First-principles data

Zr2Pd3Si4 [#64] / r2SCAN / states at the Fermi level per eV per atom of its element (Zr 4d): 0.76 / states at the Fermi level per eV per atom of its element (Pd 4d): 0.22 / states at the Fermi level per eV per atom of its element (Si 3p): 0.21
NaNS2O4F2 [#14] / r2SCAN shifted to the HSE06 gap / refractive index at long wavelengths: 1.51 / electronic permittivity: 2.29 / refractive index at 589 nm: 1.52 / birefringence at long wavelengths: 0.067 / birefringence at 589 nm: 0.072 / Abbe number: 72